Simulation summary

When PrAuIn (P$\bar{6}$2m) is calculated with r2SCAN, the mass per unit volume is 10.13 g/cm³, the decomposition energy ΔE$_d$ (compound minus competing phases) is -61 meV per atom and the total density of states (TDOS) at E$_F$ is 0.48 per eV per atom. When TbPt2Sn (P63/mmc) is calculated with r2SCAN, the mass per unit volume is 13.72 g/cm³, the decomposition energy ΔE$_d$ (compound minus competing phases) is -25 meV per atom and the total density of states (TDOS) at E$_F$ is 0.45 per eV per atom.